Simulation summary

Compound  Case  Method  Remark  (2−/0) level relative to the valence band maximum [eV]  (2−/0) level's depth below the conduction band minimum [eV]
t-HfO2  Ca dopant on a Hf site  DFT-HSE06  the host's gap may be too narrow  1.57  4.77